{"compound": "rock-salt lead telluride", "space_group": "#225", "system": "+3.6% uniaxial strain along [111], other dimensions held", "method": "SevenNet-0 (machine-learned potential)", "E_strain [meV per atom]": 7.591, "uniaxial stress σ (positive in tension) [GPa]": 1.879}